First-principles data

[r²SCAN] amorphous InGaZnO4 (cooled at 3 K/ps), In atom (bonded to 6 O at 2.03 to 2.34 Å), defect-free, quenched sample 4 (remark: such values missed their lab check, which had only other elements; a learned potential made the glass): quadrupole coupling constant C_Q of ¹¹⁵In = -358 MHz, quadrupolar asymmetry = 0.33
[r2SCAN with semicore states] amorphous mixed oxide of indium, gallium and zinc in the atomic proportions 3:1:1, In atom (bonded to 6 O at 2.05 to 2.47 Å), defect-free, melt-quenched sample 1 (remark: such values missed their lab check, which had only other elements; a learned potential made the glass): quadrupole coupling constant C_Q of ¹¹⁵In = 307 MHz
[r2SCAN with semicore states] amorphous In-Ga mixed oxide with a molar In-to-Ga ratio of 1:1, In atom (bonded to 6 O at 2.06 to 2.36 Å), defect-free, melt-quenched sample 1 (remark: such values missed their lab check, which had only other elements; a learned potential made the glass): quadrupole coupling constant C_Q of ¹¹⁵In = -258 MHz
[r²SCAN] amorphous In-Zn mixed oxide with a molar In-to-Zn ratio of 1:1, In atom (bonded to 6 O; 3.81 Å from the defect) at an O vacancy holding one H (charge +1; as H on metal; the missing O was bonded to 3 In and 1 Zn; nearest metals In at 2.0 Å, In at 2.3 Å, In at 2.5 Å, Zn at 2.6 Å and Zn at 2.6 Å) (remark: such values missed their lab check, which had only other elements; a learned potential made the glass): quadrupole coupling constant C_Q of ¹¹⁵In = -94 MHz, quadrupolar asymmetry = 0.33